{"formula": "low-density non-crystalline InGaZnO4 (mass density 5.53 g/cm³)", "case": "O atom (of those within 4 Å) whose 1s level changes most at interstitial H (charge -1)", "xc": "r²SCAN ΔSCF", "remark": "not checked against measurements; a learned potential made the glass; without the cell's charged background, about 0.2 eV higher per unit of positive charge; some sites include a lasting rearrangement of the glass; most sites probably have a lower form", "core-level O 1s binding-energy shift (relative to its element's mean in the defect-free film, mean over 31 sites) [eV]": -0.41, "core-level O 1s binding-energy shift (relative to its element's mean in the defect-free film, lowest of 31 sites) [eV]": -1.10, "core-level O 1s binding-energy shift (relative to its element's mean in the defect-free film, highest of 31 sites) [eV]": 0.19, "core-level O 1s binding-energy shift (relative to its element's mean in the defect-free film, mean over the 3 sites where it's bonded to 1 Ga and 2 Zn) [eV]": -0.39, "core-level O 1s binding-energy shift (relative to its element's mean in the defect-free film, mean over the 4 sites where it's bonded to 2 In and 1 Ga) [eV]": -0.49, "core-level O 1s binding-energy shift (relative to its element's mean in the defect-free film, mean over the 4 sites where it's bonded to 2 In, 1 Ga and 1 Zn) [eV]": -0.06}
{"formula": "HfO2 (amorphous) on WS2 (monolayer)", "case": "O atom (bonded to 1 H at 0.96 Å and 2 Hf at 2.12 to 2.18 Å; 1.2 Å into the amorphous HfO2 from the interface) in a stack", "xc": "PBEsol ΔSCF on HSE06+D3(BJ) geometries", "remark": "atoms' shifts narrowly missed their lab check; one small model of the interface", "core-level O 1s binding-energy shift (relative to the mean line inside the amorphous HfO2) [eV]": 1.43, "initial-state part of the O 1s shift (relative to the mean line inside the amorphous HfO2) [eV]": 0.78, "final-state (screening) part of the O 1s shift (relative to the mean line inside the amorphous HfO2) [eV]": 0.65}
{"formula": "a-In–Ga–Zn–O with cation ratio In:Ga:Zn = 1:3:6", "case": "O atom (neighbours Ga at 1.93 Å (which has 4 O), Zn at 1.96 Å (3 O), Zn at 1.97 Å (4 O), In at 2.25 Å (6 O); 2.26 Å from the defect) at an O vacancy (charge 0; the missing O was bonded to 2 In, 1 Ga and 1 Zn; nearest metals Zn at 1.8 Å, In at 1.8 Å, Ga at 2.3 Å, In at 2.6 Å and Zn at 3.3 Å)", "xc": "HSE06 ΔSCF on r²SCAN geometries", "remark": "not checked against measurements; a learned potential made the glass; it may ionize in a larger cell", "core-level O 1s binding-energy shift (relative to its element's mean in the defect-free film) [eV]": -0.17}
{"formula": "clean Rh(111)", "case": "O atom (bonded to 3 Rh of the surface) of reacted RuO4 (split into O3Ru (on Rh) and O (on Rh)), coverage 1.01 per nm²", "xc": "RPBE ΔSCF on r²SCAN+rVV10 geometries", "remark": "not checked against measurements; other products may be lower", "core-level O 1s binding-energy shift (relative to O bonded to Ru in gaseous RuO4, after adding the adsorbate-free surface's work function) [eV]": -4.21}
{"formula": "baddeleyite-type HfO2", "case": "N interstitial next to Sn on the Hf site (N_i–Sn_Hf), charge +3, atom: O with 1 N at 1.43 Å and 3 Hf at 2.31 to 2.36 Å, 1.4 Å from the defect", "xc": "HSE06 ΔSCF on r²SCAN geometries", "remark": "such values missed their lab check", "core-level O 1s binding-energy shift (relative to the same site in the perfect crystal) [eV]": 2.90, "core-level O 1s binding-energy shift (relative to the mean over O's sites in the perfect crystal) [eV]": 3.16}
{"formula": "TiN(001)/m-HfO2(010)/TiN(001) stack", "case": "O atom (bonded to 2 Hf at 1.99 to 2.01 Å and 1 Ti at 2.36 Å; 2.0 Å from the defect's centre; 2.3 Å into the monoclinic HfO2(010) from the electrode's outer plane) at an O vacancy (4.2 Å into the monoclinic HfO2(010) from the electrode's outer plane) in a stack", "xc": "LAK ΔSCF on r²SCAN geometries", "remark": "atoms' shifts narrowly missed their lab check; one small model of the interface; the stack has a lower, rebuilt form; atoms move off their sites; the shift's zero is unsure by a few tenths of an eV", "core-level O 1s binding-energy shift (relative to the mean line 3 to 5.5 Å from the metal in the monoclinic HfO2(010) without the defect) [eV]": -0.29}
{"formula": "TiN(001)/a-Al2O3/TiN(001) stack with 5.2 extra O atoms per nm²", "case": "O atom (bonded to 1 Ti at 1.79 Å and 2 Al at 1.93 to 1.97 Å; 3.0 Å from the defect's centre; 1.9 Å into the amorphous Al2O3 from the electrode's outer plane) at O on N's site (in the electrode's outer plane) in a stack", "xc": "r²SCAN ΔSCF", "remark": "atoms' shifts narrowly missed their lab check; one small model of the interface; the stack has a lower, rebuilt form", "core-level O 1s binding-energy shift (relative to the same atom without the defect) [eV]": 0.08}
{"formula": "amorphous HfO2 on amorphous Al2O3", "case": "O atom (bonded to 2 Al at 1.73 to 2.11 Å and 1 Hf at 2.00 Å; 3.4 Å from the defect's centre; 0.5 Å into the amorphous Al2O3 from the interface) at interstitial H (charge +1; 1.9 Å into the amorphous Al2O3 from the interface) in a stack", "xc": "HSE06 ΔSCF", "remark": "atoms' shifts narrowly missed their lab check; one small model of the interface", "core-level O 1s binding-energy shift (relative to the same atom without the defect) [eV]": 0.18}
{"formula": "a-HfO2/a-In3GaZn2O8 stack", "case": "O atom (bonded to 1 Sn at 2.06 Å, 1 Zn at 2.22 Å and 2 In at 2.25 to 2.40 Å; bonded to the added Sn; 4.5 Å into the amorphous In3GaZn2O8 from the interface) at Sn on In's site with added H (charge +2; 4.4 Å into the amorphous In3GaZn2O8 from the interface) in a stack", "xc": "HSE06 ΔSCF", "remark": "atoms' shifts narrowly missed their lab check; one small model of the interface", "core-level O 1s binding-energy shift (relative to the mean line inside the amorphous In3GaZn2O8 without the defect) [eV]": 0.61}
{"formula": "SiO2/Si(001) (model 3)", "case": "O atom (bonded to 2 Si at 1.65 Å with an angle of 129°; 2.7 Å from the defect's centre; 1.0 Å into the Si from the interface) at a Si dangling bond (backed by three Si, a centre of the Pb family) with added OH (charge 0; 0.3 Å into the Si from the interface) in a stack", "xc": "PBEsol ΔSCF on HSE06 geometries", "remark": "atoms' shifts narrowly missed their lab check; one small model of the interface; includes a wider rearrangement of the stack; atoms move off their sites", "core-level O 1s binding-energy shift (relative to the same atom without the defect) [eV]": 0.43, "initial-state part of the O 1s shift (relative to the same atom without the defect) [eV]": 0.49, "final-state (screening) part of the O 1s shift (relative to the same atom without the defect) [eV]": -0.06}
{"formula": "amorphous In-Zn oxide (In:Zn = 1:3)", "case": "O atom (neighbours Zn at 1.95 Å (which has 5 O), Zn at 1.96 Å (4 O), Zn at 1.97 Å (5 O), Zn at 1.97 Å (4 O)), defect-free, quenched sample 2", "xc": "LAK ΔSCF on r²SCAN geometries", "remark": "not checked against measurements; a learned potential made the glass", "core-level O 1s binding-energy shift (relative to its element's mean in the defect-free film) [eV]": 0.11}
{"formula": "orthorhombic Hf0.5Zr0.5O2 thin film between (111)-oriented TiN electrodes, with 5.6 additional oxygen atoms per square nanometer", "case": "O atom (bonded to 2 Zr at 2.08 to 2.28 Å and 2 Hf at 2.16 to 2.21 Å; 2.4 Å from the defect's centre; 4.1 Å into the orthorhombic Hf0.5Zr0.5O2 from the electrode's outer plane that the polarization points away from) at an O vacancy (3.8 Å into the orthorhombic Hf0.5Zr0.5O2 from the electrode's outer plane that the polarization points away from) in a stack", "xc": "LAK ΔSCF on r²SCAN geometries", "remark": "atoms' shifts narrowly missed their lab check; one small model of the interface; the oxide has a head-to-head domain wall; the shift's zero is unsure by a few tenths of an eV", "core-level O 1s binding-energy shift (relative to the mean line 3 to 5.5 Å from the metal in the orthorhombic Hf0.5Zr0.5O2 without the defect) [eV]": 0.03}